DFT-r2SCAN gives Tm11S14 (Cm) a smallest principal value of the plasma frequency tensor of 0.35 eV, a maximum directional plasma frequency ωp,max of 3.12 eV, a √⟨v_F²⟩ of 4.57 10⁵ m/s, a ρ0λ of 36.9 10⁻¹⁶ Ω m², a ρλ along the best axis of 24.6 10⁻¹⁶ Ω m² and a current spin polarisation (positive for majority spin) of 0.00 %.
DFT-r2SCAN gives Ti10O13N3 (Cm) a smallest principal value of the plasma frequency tensor of 0.70 eV, a maximum directional plasma frequency ωp,max of 4.07 eV, a plasma frequency along the a axis of 1.56 eV, an unscreened plasma frequency along b of 4.07 eV, a c-axis plasma energy ħω_p of 0.72 eV and a √⟨v_F²⟩ of 3.73 10⁵ m/s.
DFT-r2SCAN gives Mg7Si2B10 (Pmn21) a smallest principal value of the plasma frequency tensor of 1.45 eV, a maximum directional plasma frequency ωp,max of 5.70 eV, a plasma frequency along the a axis of 5.70 eV, an unscreened plasma frequency along b of 1.45 eV, a c-axis plasma energy ħω_p of 3.55 eV and a √⟨v_F²⟩ of 5.82 10⁵ m/s.
DFT-r2SCAN predicts that Ba4PbBi2SnO12 (R-3) has a smallest principal value of the plasma frequency tensor of 2.57 eV, a maximum directional plasma frequency ωp,max of 2.98 eV, a plasma frequency along the a axis of 2.98 eV, an unscreened plasma frequency along b of 2.98 eV, a c-axis plasma energy ħω_p of 2.57 eV and a √⟨v_F²⟩ of 6.90 10⁵ m/s.
DFT-r2SCAN gives Ti2O2N (C2/m) a smallest principal value of the plasma frequency tensor of 2.12 eV, a maximum directional plasma frequency ωp,max of 3.88 eV, a plasma frequency along the a axis of 2.33 eV, an unscreened plasma frequency along b of 3.88 eV, a c-axis plasma energy ħω_p of 3.51 eV and a √⟨v_F²⟩ of 3.96 10⁵ m/s.
DFT-r2SCAN gives Cr9C7N2 (P-6m2) a smallest principal value of the plasma frequency tensor of 3.19 eV, a maximum directional plasma frequency ωp,max of 3.31 eV, a plasma frequency along the a axis of 3.31 eV, an unscreened plasma frequency along b of 3.31 eV, a c-axis plasma energy ħω_p of 3.19 eV and a √⟨v_F²⟩ of 3.60 10⁵ m/s.
r2SCAN+rVV10 gives Sr14Ge11N6 (Pmmn) a smallest principal value of the plasma frequency tensor of 0.17 eV, a largest principal value of ωp of 3.28 eV, a √⟨v_F²⟩ of 5.32 10⁵ m/s, a ρ0λ of 72.6 10⁻¹⁶ Ω m², a ρλ along the best axis of 24.4 10⁻¹⁶ Ω m² and a current spin polarisation (positive for majority spin) of 0.00 %.
DFT-r2SCAN gives RbK4Ba (P-3m1) a smallest principal value of the plasma frequency tensor of 3.17 eV, a maximum directional plasma frequency ωp,max of 3.32 eV, a plasma frequency along the a axis of 3.32 eV, an unscreened plasma frequency along b of 3.32 eV, a c-axis plasma energy ħω_p of 3.17 eV and a √⟨v_F²⟩ of 5.69 10⁵ m/s.